Simulation summary

With DFT-HSE06, we obtain for interstitial H near the a-Hf0.5Zr0.5O2/a-SiO2 interface (0.1 Å into the amorphous Hf0.5Zr0.5O2 from interface 1, bonded to 1 O at charge +1, bonded to 1 Hf at charge -1) (remark: one site in one model; a metastable level; includes a wider rearrangement of the stack; not converged with the cell's size; this method missed its lab check; includes rebonding) a vertical transition level relative to the a-Hf0.5Zr0.5O2 valence band maximum, q = -1 → 0 of 0.03 eV, a reorganisation energy released in charge state 0 after vertical charge transition from -1 of 1.75 eV and a ΔQ between the relaxed geometries of charge states 0 and -1 of 23.6 amu^½ Å.

Calculations on F on O's site in amorphous Ga2O3 (at an O site originally bonded to Ga at 1.79 Å, Ga at 1.86 Å, Ga at 1.98 Å) with DFT-r2SCAN (remark: a learned potential made the glass; not checked against measurements; one site in one model; the ion has left its site, so it's more like an interstitial near a neutral vacancy) yield a (1+/1−) thermodynamic transition level below the conduction band edge of -0.37 eV.

With LAK on r²SCAN geometries, we obtain for an In atom (neighbours O at 2.06, 2.07, 2.09 and 2.30 Å; H at 1.80 Å; nearest metal Zn at 2.98 Å; 1.8 Å from the defect) at an O vacancy holding one H (charge +1; as H on metal; the missing O was bonded to 2 In and 2 Zn; nearest metals In at 2.0 Å, Zn at 2.2 Å, In at 2.2 Å, Zn at 2.3 Å and Ga at 3.4 Å) in InGaZnO4 (amorphous, low density, 5.24 g/cm³) (remark: such values missed their lab check, which had only other elements; a learned potential made the glass) a QCC C_Q for In-115 of -203 MHz and an asymmetry parameter of the nuclear quadrupole interaction of 0.28.

Calculations on adsorbed H atom on O-precovered Mo(110), O precoverage 15.2 × 10¹⁴ cm⁻² (1.12 nm² cell) with rev-vdW-DF2 (remark: the surface itself rearranges) yield a net Bader charge of the adsorbate of -0.48 e, a ΔWF on adsorption of -0.01 eV and a highest-frequency harmonic mode of the adsorbate of 1575 cm⁻¹.

Calculations on a missing lutetium atom in cubic Al3Lu (space group Pm-3m) with r²SCAN + dilute-defect thermodynamics with r²SCAN vibrations (remark: this method missed its lab check on diffusion in compounds) yield a log10 of the equilibrium defect concentration per lattice site at 400 °C in the stoichiometric crystal of -10.1, a log₁₀ of the thermal-equilibrium defect concentration per lattice site at 400 °C for an 0.2 at.% Al excess of -3.0 and a log₁₀ of the thermal-equilibrium defect concentration per lattice site at 400 °C for an 0.2 at.% Lu excess of -19.1.

Calculations on gaseous ZnCl(StBu) (name: (tert-butanethiolato)chlorozinc) with PBE0-D3(BJ)//ωB97X-D3(BJ) (remark: not checked against measurements) yield a vertical ionisation energy (VIE) of 8.84 eV, an adiabatic ionization potential of 8.68 eV, an adiabatic electron affinity EA_ad of 0.86 eV and a vertical detachment energy (VDE) of the anion of 1.94 eV.

Calculations on the reaction HfBr* + 3 Cl* → Hf vacancy + HfCl3Br(g) at a top Hf atom (originally bonded to 4 O and 3 Cl) on chlorinated (-111)-oriented slab of monoclinic HfO2 with 9.2 × 10¹⁴ chlorine atoms per cm² (1.31 nm² cell) with rev-vdW-DF2//r²SCAN+rVV10 (remark: not checked against measurements; includes the strain of a crowded layer; may include a rearrangement of the surface) yield a desorption energy (E_des) of the etch product of 1.16 eV.

Calculations on the reaction Ru(C5H5)* + H2 → RuH(C5H5)* + H* (with that H on an atom that held the fragment) on amorphous SiO2 with 4.1 OH per nm², carrying the product of O-H* + RuCp2 → O-Ru(C5H5)* + CpH (1.45 nm² cell) with r²SCAN+rVV10 (remark: not checked against measurements; one patch of a glass that a learned potential made; the precursor's own reaction is doubtful; the slab has a lower form) yield an activation energy Ea referenced to the adsorbed state of 0.90 eV, a transition-state energy relative to the separated reactants of 0.51 eV and an energy change of reaction from isolated reactants to adsorbed products of 0.40 eV.

With PBEsol + non-self-consistent spin-orbit coupling on rescaled r²SCAN geometries, we obtain for a free-standing 0.71 nm thick (0001) film of hexagonal WC (space group P-6m2) (5 atomic layers, both faces W-terminated) an electronic density of states at the Fermi energy, N(EF) of 0.351 states/(eV atom).

With HSE06 on r²SCAN geometries, we obtain for an O atom (bonded to 2 In and 1 Ga; 3.57 Å from the defect) at an O vacancy holding one H (charge +1; as H on metal; the missing O was bonded to 4 In; nearest metals In at 2.0 Å, In at 2.3 Å, In at 2.4 Å, In at 2.4 Å and In at 3.4 Å) in In-Ga-Zn oxide (amorphous, 3:1:2 metal atomic ratio) (remark: such values missed their lab check; a learned potential made the glass; the structure isn't a minimum in HSE06; includes a lasting rearrangement of the glass) a ¹⁷O quadrupolar coupling constant C_Q of 5.22 MHz.

Calculations on gaseous Ru(CO)3(PMe3)⁻ (doublet, anion of: tricarbonyl(trimethylphosphine)ruthenium) with ωB97X-D3(BJ) yield a central atom–ligand distance d(Ru–C) of 1.900 angstrom, a Ru–P distance of 2.206 angstrom, a smallest carbon–ruthenium–carbon angle of 119 deg, a maximum bond angle θ(C-Ru-C) of 120 deg and a θ(C–Ru–P) of 93 deg.

With r²SCAN+rVV10, we obtain for MoO2Cl2 adsorbed on a full inhibitor layer of dichlorodimethylsilane (bound by SiMe2Cl2 → SiC2H6* + 2 Cl*; 2.0 per nm²), less one molecule per cell, on clean W(110) surface (1.48 nm² cell) a minimum O(molecule)–W(surface) distance of 2.06 angstrom, a minimum Mo(molecule)–W(surface) distance of 2.44 angstrom, a vertical position of the precursor's Mo atom relative to the topmost non-hydrogen atom of the unperturbed layer, positive above of -1.5 angstrom and a q_Bader of the adsorbed molecule of -2.15 e.

With r²SCAN+rVV10, we obtain for the etch step (*Si)3SiCl + MeOH(g) → (*Si)3Si(OCH3) + HCl(g) (MeOH replacing Cl) on Si(111), with one Cl on each top Si atom (1.15 nm² cell) (remark: this method missed its lab check on barriers) a forward barrier from the adsorbed state of 1.70 eV, a transition-state energy relative to the separated reactants of 1.48 eV, an activation energy of the reverse reaction starting from the adsorbed products of 1.61 eV and an overall activation barrier including desorption (largest uphill energy difference from any state to a later one) of 1.70 eV.

Calculations on the removal of one surface atom as SiH4(g) on 4H-SiC(0001), with one H on each top Si atom, after adsorbing 2.0 H per nm² (0.98 nm² cell) with HSE06//r²SCAN+rVV10 (remark: not checked against measurements; a rebuilt layer, which a real surface needn't reach; an upper bound; on the hexagonally stacked one of this polytype's two terraces) yield an E_rem, lowest value among the sites found, any ligands sourced from the surface of 5.60 eV.

Calculations on polar orthorhombic (Pca21) HfO2 with Sc on 6.25% of the cation sites and compensating vacancies on 1.56% of the O sites (stress-free, one quasi-random Hf30Sc2O63 cell, uniform polarization reversal with the polar and spacer layers swapping roles) with r²SCAN+rVV10 (remark: not checked against measurements) yield an E_reversed − E_initial (dopants fixed in place) of 12.2 meV per formula unit and a ½ΔP on switching, c-axis component of 50.7 μC/cm2.

With HSE06-D3(BJ)//r²SCAN+rVV10, we obtain for the etch reaction NiCl2(s) + H(Me2amd)(g) → NiCl(Me2amd)(g) + HCl(g) (Me2amd = N,N'-dimethylacetamidinate) of crystalline NiCl2 (space group R-3m) (remark: only r2SCAN+rVV10 has a lab check's verdict) an overall reaction energy per atom removed of 2.66 eV.